- WOs2Ni [P4/mmm, No. 123]: PBEsol crystal density 19.19 g/cm3, average nearest-neighbor distance ⟨d_NN⟩ 2.658 Å, lattice parameter along the a axis 3.816 Å, c lattice constant 3.701 Å, mean bond length between the Os site and its 12 nearest neighbours 2.671 Å
- Fe3RhPt2 [P3m1]: HISS net magnetization 1.94 μB/atom
- Ge4SiC5 [Cm, No. 8], +1.5% axial strain in the [010] direction: r2SCAN longest Ge bond length in the first coordination shell 2.022 Å, strain averaged over the two transverse directions -0.296 %
- CSe2 [P42/mnm, No. 136], pressure: 4 GPa: HSE06+D3 (V − V_0)/V_0 -34.04 %
- AsS2 [P63/mmc]: rev-vdW-DF2 near-Fermi-level density of states (DOS, window half-width ≈ 0.2 eV) 0.573 states/eV per atom, relative energy vs. the P21 polymorph 354.4 meV atom⁻¹
- Fe2CoNi5 [Pmmm], +1.2% uniaxial strain along [001]: PBEsol near-Fermi-level density of states (DOS, window half-width ≈ 0.2 eV) 0.673 states/eV per atom, spin polarisation near the Fermi level -54.91 %, highest spin moment of any atom 2.764 Bohr magnetons, strain energy 0.826 meV atom⁻¹, stress along the uniaxial loading direction (positive for tension) 2.090 GPa
- PbLaPSe [R3m, No. 160]: MACE-MPA-0+D3(BJ) (machine-learned potential) formation energy per atom -1.07 eV atom⁻¹
- In3GeN [Pm-3m, No. 221], pressure: 12 GPa: r2SCAN lattice parameter along the a axis 4.478 Å, crystal density 7.970 g/cm3, average nearest-neighbor distance ⟨d_NN⟩ 2.425 Å, mean bond length between the In site and its 2 nearest neighbours 2.239 Å